Simulation summary

According to r2SCAN meta-GGA, the La3Pt2NiIn3(10-10) surface (space group P-62m) (13.1 Å slab) has a WF of 2.7 eV.